Relaxed structures from a DFT study of Cr on Ti's site in TiO2 (I41/amd)

They can include metastable forms and reference structures, such as a clean host or a free molecule. Learned potentials proposed many of the starting structures, and made any amorphous part.

A periodic cell (CrO108Ti53, charge +1, net moment 1 μB), relaxed in HSE06:
162
Lattice="-3.7775 7.5551 9.5809 -7.5551 3.7775 -9.5809 -13.2214 -1.8888 4.7904" pbc="T T T"
O -7.554 2.874 -6.479
O -15.104 2.833 -6.41
O -11.328 2.832 -6.413
Ti -13.253 2.838 -5.992
Ti -9.52 2.855 -5.983
Ti -5.589 2.859 -5.983
O -13.215 4.722 -5.567
O -9.447 4.725 -5.559
O -16.99 2.835 -4.014
O -13.221 2.838 -4.012
O -9.451 2.841 -4.009
O -5.663 2.841 -4.012
O -9.444 6.614 -4.008
Ti -17.001 4.717 -3.589
Ti -13.231 4.727 -3.593
Ti -9.424 4.724 -3.584
O -15.103 4.72 -3.168
O -7.556 4.723 -3.166
O -11.331 4.73 -3.148
O -16.998 0.943 -1.621
O -13.22 0.948 -1.62
O -9.443 0.947 -1.618
O -5.669 0.948 -1.62
O -1.886 0.914 -1.612
O -20.774 4.7 -1.609
O -16.995 4.72 -1.616
O -5.663 4.72 -1.612
O -13.214 4.751 -1.603
O -9.448 4.754 -1.601
O -13.238 8.492 -1.628
O -9.424 8.489 -1.628
Ti -11.335 8.534 -1.324
Ti -15.076 0.943 -1.197
Ti -11.316 0.933 -1.22
Ti -7.548 0.951 -1.196
Ti -3.775 0.953 -1.205
Ti -18.894 4.729 -1.199
Ti -15.117 4.72 -1.19
Ti -11.336 4.707 -1.215
Ti -7.55 4.726 -1.188
O -18.88 2.835 -0.772
O -15.104 2.832 -0.775
O -11.331 2.847 -0.775
O -7.56 2.838 -0.776
O -3.772 2.831 -0.782
O -18.882 6.609 -0.782
O -15.121 6.61 -0.774
O -7.536 6.613 -0.775
O -11.332 6.695 -0.669
O -11.331 10.323 -0.738
O -15.097 0.939 0.778
O -11.338 0.929 0.776
O -7.553 0.946 0.776
O -3.788 0.947 0.774
O -18.879 4.723 0.782
O -15.088 4.722 0.786
O -11.336 4.696 0.817
O -7.572 4.726 0.787
O -15.091 8.504 0.775
O -11.333 8.687 1.026
Ti -11.341 2.744 1.222
Ti -18.874 2.839 1.209
Ti -15.094 2.826 1.203
Ti -7.561 2.83 1.202
Ti -3.78 2.83 1.196
Ti -11.331 6.444 1.228
Ti -22.6 6.594 1.186
Ti -18.851 6.609 1.193
Ti -15.089 6.608 1.2
Ti -7.559 6.611 1.203
Ti -15.107 10.395 1.169
Cr -11.33 10.272 1.335
O -16.991 2.836 1.62
O -13.218 2.812 1.625
O -9.449 2.822 1.622
O -5.669 2.836 1.615
O -20.76 6.611 1.605
O -16.984 6.616 1.613
O -13.205 6.64 1.617
O -9.458 6.642 1.617
O -13.199 10.435 1.618
O -11.333 -0.978 3.179
O -15.102 2.809 3.182
O -11.338 2.794 3.184
O -7.556 2.826 3.175
O -3.778 2.837 3.171
O -18.876 6.61 3.169
O -15.099 6.61 3.175
O -11.333 6.573 3.203
O -7.56 6.616 3.172
Ti -13.227 -1.019 3.634
Ti -9.457 -0.932 3.587
Ti -16.991 2.831 3.594
Ti -13.225 2.804 3.628
Ti -9.44 2.836 3.597
Ti -5.663 2.835 3.586
Ti -1.887 2.839 3.582
Ti -20.763 6.606 3.598
Ti -16.989 6.607 3.598
Ti -13.217 6.615 3.615
Ti -9.446 6.631 3.604
Ti -5.666 6.617 3.589
O -13.222 0.885 4.044
O -9.441 0.939 4.012
O -16.988 4.72 4.009
O -13.224 4.7 4.014
O -9.445 4.719 4.01
O -5.677 4.722 4.007
O -20.761 8.499 4.012
O -16.991 8.504 4.011
O -13.194 8.512 4.007
O -9.466 8.515 4.005
O -13.221 -1.032 5.595
O -16.998 2.831 5.569
O -13.222 2.806 5.576
O -9.45 2.829 5.572
O -5.663 2.835 5.568
O -20.793 6.616 5.567
O -16.997 6.611 5.565
O -13.228 6.611 5.564
O -9.441 6.619 5.566
O -5.678 6.609 5.564
Ti -13.219 0.853 5.986
Ti -17.004 4.718 5.985
Ti -13.227 4.685 5.975
Ti -9.469 4.718 5.976
Ti -5.726 4.721 5.972
Ti -20.775 8.507 5.961
Ti -17.002 8.503 5.975
Ti -13.207 8.495 5.98
Ti -9.441 8.506 5.988
O -15.108 0.92 6.408
O -11.331 0.92 6.409
O -18.892 4.728 6.403
O -15.111 4.717 6.402
O -11.338 4.722 6.398
O -7.567 4.719 6.393
O -3.776 4.738 6.412
O -22.684 8.545 6.407
O -18.89 8.499 6.402
O -15.109 8.501 6.407
O -11.333 8.507 6.405
O -7.553 8.511 6.406
O -17 4.714 7.96
O -13.221 4.715 7.96
O -9.449 4.723 7.957
Ti -15.108 4.724 8.368
Ti -11.339 4.725 8.382
Ti -7.57 4.714 8.387
O -15.098 2.829 8.797
O -18.88 6.611 8.8
O -15.113 6.609 8.796
O -11.335 6.613 8.799
O -7.565 6.61 8.801
O -15.099 4.717 10.353
O -11.327 4.723 10.354
Ti -18.876 6.606 10.784
Ti -15.119 6.57 10.786
Ti -11.331 6.609 10.769
O -16.996 6.575 11.21
O -13.221 6.614 11.199
O -9.437 6.612 11.193

A periodic cell (CrO108Ti53, net moment 2 μB), relaxed in HSE06:
162
Lattice="-3.7775 7.5551 9.5809 -7.5551 3.7775 -9.5809 -13.2214 -1.8888 4.7904" pbc="T T T"
O -15.116 2.831 -6.414
O -11.335 2.847 -6.409
O -7.553 2.847 -6.408
Ti -13.229 2.838 -5.993
Ti -5.665 2.839 -5.99
Ti -9.445 2.869 -5.993
O -13.239 4.719 -5.567
O -9.443 4.785 -5.606
O -16.995 2.834 -4.016
O -13.222 2.833 -4.013
O -5.664 2.835 -4.009
O -9.443 2.867 -4.045
O -9.445 6.614 -4.023
Ti -16.956 4.718 -3.593
Ti -13.203 4.713 -3.592
Ti -9.438 4.773 -3.615
O -15.104 4.724 -3.178
O -11.333 4.728 -3.182
O -7.55 4.731 -3.18
O -16.995 0.94 -1.62
O -13.217 0.94 -1.623
O -9.446 0.949 -1.628
O -5.668 0.95 -1.616
O -1.886 0.952 -1.617
O -20.739 4.724 -1.607
O -16.987 4.724 -1.623
O -13.218 4.721 -1.62
O -9.445 4.739 -1.633
O -5.665 4.716 -1.614
O -13.221 8.511 -1.615
O -9.445 8.488 -1.631
Ti -15.108 0.946 -1.202
Ti -11.328 0.938 -1.203
Ti -7.561 0.951 -1.204
Ti -3.775 0.957 -1.197
Ti -18.9 4.726 -1.167
Ti -15.116 4.728 -1.189
Ti -11.332 4.724 -1.2
Ti -7.56 4.725 -1.204
Ti -11.33 8.507 -1.202
O -18.867 2.83 -0.772
O -15.106 2.833 -0.778
O -11.331 2.832 -0.782
O -7.569 2.838 -0.784
O -3.778 2.836 -0.771
O -18.869 6.62 -0.773
O -15.105 6.618 -0.777
O -11.335 6.615 -0.78
O -7.551 6.613 -0.781
O -11.324 10.395 -0.777
O -15.109 0.946 0.777
O -11.339 0.934 0.768
O -7.568 0.95 0.774
O -3.767 0.958 0.788
O -18.882 4.725 0.781
O -15.112 4.725 0.777
O -11.338 4.722 0.774
O -7.568 4.724 0.775
O -15.113 8.507 0.781
O -11.332 8.504 0.777
Ti -18.885 2.825 1.202
Ti -15.113 2.831 1.196
Ti -11.351 2.828 1.19
Ti -7.599 2.838 1.197
Ti -3.866 2.835 1.222
Ti -22.665 6.565 1.175
Ti -18.886 6.624 1.2
Ti -15.108 6.618 1.198
Ti -11.335 6.612 1.192
Ti -7.557 6.613 1.193
Ti -15.109 10.396 1.199
Ti -11.331 10.39 1.197
O -16.995 2.834 1.621
O -13.224 2.833 1.616
O -9.457 2.834 1.608
O -5.683 2.838 1.604
O -20.774 6.612 1.611
O -16.996 6.616 1.619
O -13.222 6.617 1.615
O -9.447 6.614 1.614
O -13.221 10.397 1.61
O -11.334 -0.945 3.166
O -15.108 2.831 3.176
O -11.337 2.831 3.171
O -7.569 2.838 3.164
O -3.816 2.836 3.182
O -18.887 6.615 3.174
O -15.108 6.61 3.176
O -11.334 6.616 3.172
O -7.558 6.618 3.17
Cr -1.889 2.837 3.497
Ti -13.221 -0.934 3.593
Ti -9.455 -0.942 3.587
Ti -16.994 2.83 3.597
Ti -13.221 2.833 3.601
Ti -9.445 2.836 3.6
Ti -5.659 2.837 3.62
Ti -20.782 6.614 3.584
Ti -17 6.612 3.593
Ti -13.221 6.623 3.595
Ti -9.448 6.617 3.59
Ti -5.671 6.613 3.588
O -13.214 0.947 4.019
O -9.441 0.944 4.009
O -17.001 4.719 4.015
O -13.217 4.724 4.016
O -9.448 4.727 4.012
O -5.685 4.731 4.016
O -20.782 8.5 4.008
O -16.997 8.501 4.008
O -13.221 8.517 3.999
O -9.445 8.504 4.012
O -13.232 -0.933 5.576
O -16.987 2.828 5.579
O -13.232 2.83 5.577
O -9.438 2.835 5.566
O -5.67 2.836 5.568
O -20.781 6.613 5.565
O -16.997 6.612 5.569
O -13.22 6.626 5.564
O -9.445 6.616 5.57
O -5.669 6.616 5.571
Ti -13.133 0.945 6.01
Ti -16.997 4.722 5.988
Ti -13.22 4.73 5.984
Ti -9.441 4.727 5.987
Ti -5.664 4.734 5.991
Ti -20.773 8.497 5.985
Ti -16.994 8.499 5.984
Ti -13.221 8.523 5.967
Ti -9.443 8.501 5.99
O -11.318 0.948 6.398
O -18.89 4.721 6.405
O -15.109 4.726 6.399
O -11.332 4.726 6.405
O -7.556 4.728 6.41
O -3.781 4.723 6.403
O -22.664 8.508 6.407
O -18.886 8.502 6.404
O -15.106 8.514 6.396
O -11.335 8.516 6.4
O -7.554 8.506 6.411
O -15.11 0.948 6.524
O -17 4.711 7.961
O -13.22 4.712 7.962
O -9.443 4.731 7.964
Ti -15.11 4.694 8.377
Ti -11.333 4.727 8.381
Ti -7.556 4.732 8.385
O -15.109 2.776 8.766
O -18.883 6.612 8.801
O -15.107 6.598 8.788
O -11.336 6.615 8.798
O -7.555 6.621 8.806
O -15.114 4.696 10.325
O -11.333 4.729 10.36
Ti -18.885 6.613 10.777
Ti -15.112 6.592 10.757
Ti -11.336 6.617 10.775
O -16.997 6.604 11.194
O -13.229 6.603 11.189
O -9.447 6.623 11.194

A periodic cell (CrO108Ti53, net moment 2 μB), relaxed in HSE06:
162
Lattice="-3.7775 7.5551 9.5809 -7.5551 3.7775 -9.5809 -13.2214 -1.8888 4.7904" pbc="T T T"
O -15.098 2.834 -6.41
O -11.302 2.834 -6.439
O -7.555 2.832 -6.417
Ti -13.2 2.834 -6.007
Ti -9.395 2.839 -6.008
Ti -5.715 2.833 -6.009
O -13.207 4.719 -5.574
O -9.438 4.727 -5.573
O -17.011 2.834 -4.013
O -13.219 2.831 -4.021
O -9.43 2.832 -4.026
O -5.68 2.832 -4.025
O -9.452 6.612 -4.008
Ti -16.997 4.721 -3.593
Ti -13.218 4.716 -3.597
Ti -9.444 4.717 -3.598
O -15.108 4.718 -3.177
O -11.331 4.708 -3.178
O -7.555 4.726 -3.175
O -17.027 0.941 -1.649
O -13.234 0.938 -1.626
O -9.447 0.939 -1.62
O -5.664 0.945 -1.616
O -1.88 0.934 -1.608
O -20.776 4.727 -1.613
O -16.994 4.722 -1.614
O -13.219 4.708 -1.619
O -9.444 4.709 -1.619
O -5.667 4.717 -1.619
O -13.211 8.51 -1.605
O -9.452 8.512 -1.605
Ti -15.131 0.943 -1.217
Ti -11.34 0.926 -1.203
Ti -7.556 0.942 -1.201
Ti -3.779 0.945 -1.197
Ti -18.877 4.724 -1.194
Ti -15.107 4.718 -1.199
Ti -11.331 4.677 -1.197
Ti -7.556 4.72 -1.2
Ti -11.334 8.411 -1.171
O -18.889 2.836 -0.783
O -15.12 2.825 -0.785
O -11.335 2.819 -0.785
O -7.555 2.829 -0.779
O -3.772 2.834 -0.777
O -18.885 6.613 -0.775
O -15.101 6.608 -0.78
O -11.331 6.594 -0.789
O -7.558 6.608 -0.779
O -11.331 10.389 -0.66
O -15.114 0.943 0.773
O -11.337 0.94 0.778
O -7.553 0.942 0.779
O -3.766 0.946 0.779
O -18.886 4.722 0.78
O -15.115 4.716 0.773
O -11.331 4.708 0.77
O -7.55 4.719 0.777
O -15.099 8.497 0.778
O -11.332 8.461 0.788
Cr -11.332 10.388 1.104
Ti -18.887 2.828 1.19
Ti -15.11 2.822 1.194
Ti -11.332 2.832 1.207
Ti -7.551 2.829 1.197
Ti -3.775 2.835 1.197
Ti -22.671 6.615 1.203
Ti -18.889 6.61 1.199
Ti -15.108 6.603 1.194
Ti -11.331 6.618 1.227
Ti -7.556 6.606 1.195
Ti -15.076 10.387 1.194
O -17.002 2.827 1.615
O -13.224 2.836 1.615
O -9.441 2.829 1.619
O -5.665 2.831 1.619
O -20.782 6.608 1.621
O -17 6.612 1.615
O -13.227 6.593 1.62
O -9.437 6.592 1.623
O -13.161 10.389 1.581
O -11.338 -0.955 3.184
O -15.112 2.837 3.172
O -11.333 2.839 3.173
O -7.553 2.832 3.176
O -3.779 2.835 3.179
O -18.889 6.612 3.176
O -15.113 6.61 3.175
O -11.332 6.607 3.175
O -7.552 6.608 3.177
Ti -13.224 -0.856 3.616
Ti -9.439 -0.943 3.59
Ti -17.004 2.836 3.591
Ti -9.441 2.836 3.594
Ti -5.667 2.834 3.596
Ti -1.899 2.835 3.599
Ti -13.229 2.876 3.595
Ti -20.779 6.613 3.595
Ti -17.002 6.615 3.591
Ti -13.233 6.629 3.595
Ti -9.435 6.613 3.597
Ti -5.667 6.613 3.593
O -9.443 0.944 4.011
O -13.221 0.959 4.005
O -16.999 4.723 4.01
O -13.222 4.728 4.009
O -9.441 4.721 4.016
O -5.663 4.723 4.017
O -20.775 8.501 4.005
O -16.987 8.504 4.002
O -13.218 8.499 4.005
O -9.445 8.496 4.009
O -13.222 -0.907 5.58
O -17.006 2.837 5.568
O -13.222 2.845 5.565
O -9.438 2.834 5.57
O -5.664 2.831 5.571
O -20.79 6.61 5.568
O -17.006 6.615 5.564
O -13.225 6.614 5.567
O -9.435 6.611 5.572
O -5.661 6.614 5.57
Ti -13.22 0.932 6.02
Ti -17 4.724 5.985
Ti -13.218 4.716 5.998
Ti -9.436 4.721 5.992
Ti -5.656 4.724 5.99
Ti -20.806 8.5 5.984
Ti -17.007 8.504 5.984
Ti -13.222 8.5 5.987
Ti -9.439 8.502 5.985
O -15.116 0.965 6.415
O -11.326 0.963 6.414
O -18.889 4.727 6.407
O -15.113 4.726 6.409
O -11.328 4.727 6.41
O -7.547 4.722 6.413
O -3.778 4.721 6.417
O -22.725 8.501 6.373
O -18.903 8.503 6.395
O -15.114 8.501 6.405
O -11.331 8.497 6.408
O -7.551 8.508 6.411
O -17 4.723 7.964
O -13.221 4.72 7.965
O -9.439 4.719 7.969
Ti -15.115 4.719 8.383
Ti -11.328 4.724 8.386
Ti -7.551 4.723 8.387
O -15.112 2.837 8.809
O -18.897 6.612 8.8
O -15.113 6.608 8.803
O -11.329 6.61 8.802
O -7.549 6.611 8.797
O -15.115 4.724 10.363
O -11.336 4.724 10.363
Ti -18.88 6.611 10.78
Ti -15.113 6.611 10.788
Ti -11.323 6.611 10.782
O -16.999 6.618 11.207
O -13.222 6.615 11.204
O -9.429 6.611 11.187
